Computed values

According to HSE, AgZn2AlS4 [I-42m] has a calculated E_gap of 3.1 eV. According to r²SCAN, K2NiF4-type Sr₂CoO₄ has a transport spin polarization (negative if minority spins dominate) of 61 %, a lowest plasma frequency ωp along any direction of 0.42 eV, a free-carrier plasma frequency along the direction where it is highest of 3.43 eV, a ρ0λ of 31.3 10⁻¹⁶ Ω m², a best-axis resistivity scaling figure of merit ρ0 × λ of 21.2 10⁻¹⁶ Ω m² and a ρλ figure of merit along the least favorable axis of 831.1 10⁻¹⁶ Ω m². At the HSE level, Zn4TeSe3 [R3m] shows an atomic volume of 25 Å³/atom. According to r²SCAN, DyMnFe(1 0 3) [Imma, orthorhombic] has a surface energy per unit area of 1.5 J/m2. According to r²SCAN, Mg₃MoN₄(0 1 0) [Pmn2₁, orthorhombic] has a surface energy per unit area of 1.2 J/m2. According to DD-RSH-CAM with spin-orbit coupling, LiSrAs [Pnma, orthorhombic] has a calculated E_gap of 1.8 eV. According to r²SCAN, Er₃GaS₆ [Cmc2₁, orthorhombic] has a static relative permittivity of 13. According to derived from AMSET without the carriers' screening of phonons (r²SCAN's bands fitted to HSE06's, with spin-orbit coupling), and from the phonons' Boltzmann equation (r²SCAN), InO(OH) [Pmn2₁, orthorhombic] has a figure of merit zT at 600 K and optimal hole doping, with κl scaled from its 300 K value of 0.0301. According to r²SCAN, AcTiO₃ [Pm-3m, cubic] has an atomic volume of 13 Å³/atom. According to GGA-PBEsol, KTbTe₄ [P4/nbm, tetragonal] has an atomic volume of 33 Å³/atom. At the r²SCAN level, Cu₂MgSiSe₂S₂ [C2, monoclinic] shows a D_calc of 4.13 g/cc, a formation energy ΔEcp relative to the most competing phases of 22 meV atom⁻¹ and an atomisation energy per atom of 3.88 eV atom⁻¹. According to r²SCAN, HoFe2Ge2 [I4/mmm] has an atomic volume of 16 Å³/atom. At the HSE level, Rb₂PdF₅ [P4/mmm, tetragonal] shows a birefringence Δn (λ = 193 nm, HSE06 bands) of 0.805 and a real part of the complex refractive index at 193 nm from HSE06 bands of 1.94. At the HSE level, Al₂Ge₂O₇ [C2/c, monoclinic] (temperature: 300) shows a κL along the highest-κL direction (BTE, HSE06, 300 K) of 13.09 W m-1 K-1, an average lattice thermal conductivity without isotope scattering at room temperature from the Boltzmann transport equation using HSE06 of 12.88 W m-1 K-1, a 4ph share of the total scattering rate of heat-carrying phonons at room temperature (HSE06 phonon BTE) of 9.6 %, a mean free path above which phonons carry half of the heat at room temperature (Boltzmann transport, HSE06) of 115.0 nm, a BTE-calculated a-axis lattice thermal conductivity κL at room temperature at the HSE06 level of 12.70 W m-1 K-1 and a BTE-calculated LTC along the b axis at room temperature using HSE06 of 12.90 W m-1 K-1. At the HSE level, Sc₂Ge₂O₇ [P-1, triclinic] shows a calculated E_gap of 5.3 eV. According to r²SCAN+rVV10 with independent particles and HSE06's gap, at long wavelengths, Rb₂AgRhBr₆ [P-3m1, trigonal] has an IPA birefringence Δn(0) in the static limit of 0.007 and a n(0) (IPA) of 2.01. At the r²SCAN+rVV10 level, Sb(TeO₃)Cl [Pnma, orthorhombic] shows a D_calc of 5.08 g/cc, a formation energy ΔEcp relative to the most competing phases of -15 meV atom⁻¹ and an atomisation energy per atom of 3.79 eV atom⁻¹. At the isotropic Eliashberg theory in r²SCAN level, Mg₂ZrN₂ [P-3m1, trigonal] shows an isotropic Eliashberg Tc of 0.1 K. According to r²SCAN, Sc₃Se₂S₂ [C2/m, monoclinic] has a phonon-limited resistivity at room temperature along the most conductive direction (r2SCAN) of 25.59 uOhm cm, a resistivity anisotropy ρ_max/ρ_min (r2SCAN) of 1.80, a ρph(77 K) from Ziman's formula with r2SCAN of 3.78 uOhm cm, a r2SCAN relative temperature coefficient of the electron-phonon resistivity, d(ln ρ)/dT, at room temperature of 0.383 % per K, a Drude momentum relaxation time at room temperature calculated with r²SCAN of 15.2 fs and a r2SCAN plasma frequency of 3.13 eV. At the r²SCAN0 level, Ca(BrO₃)₂·H₂O [P2₁/c, monoclinic] (remark: without LO-TO splitting) shows a highest-frequency Γ mode without LO–TO splitting of 3803 cm^-1. In the lab, Li2ZnSnSe4 (monoclinic, Pc) shows a band gap of 1.87 eV. At the HSE level, Li₂ZnSnSe₄ [I-4, tetragonal] shows a calculated E_gap of 2.6 eV. According to r²SCAN, Ba2BiIrO6 [R-3] has a D_calc of 8.38 g/cc, a formation energy ΔEcp relative to the most competing phases of 19 meV atom⁻¹, an atomisation energy per atom of 4.94 eV atom⁻¹ and an electronic DOS g(EF) of 0.21 per eV per atom. At the r²SCAN level, G-phase Nb₆Co₁₆Si₇ shows an atomic volume of 12 Å³/atom. At the an optimally tuned hybrid with spin-orbit coupling level, Li₃SbS₄ [Pmn2₁, orthorhombic] shows a calculated E_gap of 4.3 eV. At the r²SCAN+rVV10 level, wurtzite MgTe shows a modulus of rigidity of 13 GPa and a Young's modulus of elasticity of 34 GPa. At the r²SCAN level, Ga₂AlN₃ [Cmc2₁, orthorhombic] (temperature: 300, grain: 20) shows a max. principal κL (300 K, BTE, r2SCAN) of 124.67 W m-1 K-1, an isotropic average of the lattice thermal conductivity tensor at room temperature without isotopic disorder (phonon Boltzmann equation, r2SCAN meta-GGA) of 126.66 W m-1 K-1, a τ_4ph⁻¹/τ_tot⁻¹ for heat-carrying modes (r2SCAN-BTE, T = 300 K) of 2.5 %, a Λ at κ_cum/κL = 0.5 (r2SCAN phonon BTE, 300 K) of 659.1 nm, an a-axis lattice thermal conductivity at room temperature (r2SCAN, phonon BTE) of 112.79 W m-1 K-1 and a b-axis lattice thermal conductivity at room temperature from the Boltzmann transport equation with r2SCAN of 121.09 W m-1 K-1. At the Boltzmann equation in r²SCAN, with W's mass set to 28 level, Mg3WN4 [Pmn21] (temperature: 300, mass of: W, mass: 28.0) shows an off-diagonal share of the phonon thermal conductivity at room temperature from r2SCAN Boltzmann transport with one atomic species assigned a different mass of 0.73 %, a four-phonon scattering fraction for heat-carrying modes at room temperature from the Boltzmann transport equation with r2SCAN and an altered atomic mass for one element of 2.8 %, a phonon MFP at 50% κL accumulation at room temperature from the r2SCAN BTE with the atomic mass of one element modified of 133.7 nm, a κL along a at room temperature (BTE, r2SCAN, one element's mass modified) of 44.97 W m-1 K-1, a b-axis lattice thermal conductivity at room temperature (BTE, r2SCAN) with the atomic mass of one element changed of 40.13 W m-1 K-1 and a κL along c at room temperature (r2SCAN BTE, mass of one atomic species changed) of 47.64 W m-1 K-1. At the r²SCAN level, Er₄GeS₂ [Cmcm, orthorhombic] shows an incompressibility of 89 GPa. According to r²SCAN+U, SrV₄O₉ [P4/n, tetragonal] has a calculated direct band gap of 2.34 eV. At the Meep, on r²SCAN+U with the gap of HSE06 level, Sr₂CuTeO₆ [I4/m, tetragonal] shows a polarization extinction ratio (PER) of the wire grid at 365 nm of 0.0 dB and a wire-grid polarizer transmittance at 365 nm of 96 %. At the DD-r²SCANH with spin-orbit coupling level, Cd2TeS [P-4m2] shows an Eg^dir − Eg (DD-r2SCANH) of 0.00 eV. According to r²SCAN+rVV10, Pd₄AuIn₃(1 1 2) [P4/mmm, tetragonal] has a vacuum work function of 4.7 eV.